First-principles data

Compound, System, Theory, Remark, Result
p(2×2) asymmetric-dimer reconstruction of clean Si(100), "surface Si atom (bonded to 3 Si, and to Al of the adsorbate; 0.1 Å below the adsorbate-free surface's top heavy atom; one of 2 alike) beside reacted AlMe3 (split into C2H6Al (on Si) and CH3 (on Si)), at a coverage of 0.85/nm²", r2SCAN+rVV10, other products may be lower, d_min(Si–Si) 2.36 angstrom; length of the longest silicon–silicon bond 2.41 angstrom; substrate–adsorbate bond distance d(Si–Al) 2.58 angstrom
"bare, unpassivated (001) surface of the C54 polymorph of TiSi2", "surface Si atom (bonded to 2 Si and 4 Ti, and to B of the adsorbate; 0.1 Å below the adsorbate-free surface's top heavy atom) beside intact adsorbed BCl3, at a coverage of 0.64/nm²", r2SCAN+rVV10, "the thin slab distorts; the surface is metastable, as it has a lower form", d_min(Si–Si) 2.47 angstrom; length of the longest silicon–silicon bond 2.58 angstrom; shortest Si–Ti bond length 2.56 angstrom; largest bonded Si–Ti distance 2.82 angstrom; substrate–adsorbate bond distance d(Si–B) 2.01 angstrom